{"formula": "CsRbClI", "sg": "R3m", "xc": "PBE", "energy of formation [eV/atom]": -1.80}
{"formula": "Ba3SrTa2O9", "sg": "P6_3/mmc", "xc": "PBEsol", "energy of formation [eV/atom]": -3.08}
{"formula": "Ge2Al2O5", "sg": "P-3m1", "xc": "LDA", "remark": "doubtful: it includes the strain energy of another functional's geometry", "energy of formation [eV/atom]": -1.97}
{"formula": "Nb3W3PtAl", "sg": "R3", "xc": "PW91", "energy of formation [eV/atom]": -0.15}
{"formula": "MoPt", "sg": "P-3m1", "xc": "SevenNet-l3i5 (machine-learned potential)", "energy of formation [eV/atom]": 0.05}
{"formula": "In3GaTe4", "sg": "I422", "xc": "PBEsol", "energy of formation [eV/atom]": -0.21}
{"formula": "CrCdSTe", "sg": "P3m1", "xc": "PBE", "remark": "doubtful: it includes the strain energy of another functional's geometry", "energy of formation [eV/atom]": -0.25}
{"formula": "TiCuRu2", "sg": "R3m", "xc": "PET-OMat-S (machine-learned potential)", "energy of formation [eV/atom]": 0.13}
{"formula": "BaCaTi2O6", "sg": "Pmm2", "xc": "PBEsol", "energy of formation [eV/atom]": -3.21}
{"formula": "indium(I) sulfide (In2S)", "sg": "Pn-3m", "xc": "PW91", "remark": "doubtful: it includes the strain energy of another functional's geometry", "energy of formation [eV/atom]": 0.32}
{"formula": "Hf3TiN2", "sg": "Cc", "xc": "LDA", "remark": "doubtful: it includes the strain energy of another functional's geometry", "energy of formation [eV/atom]": -1.47}
{"formula": "Cd2SSe", "sg": "P3m1", "case": "ordered P3m1 structure with 12% unlike-atom pairs", "xc": "PBEsol", "energy of formation [eV/atom]": -0.58}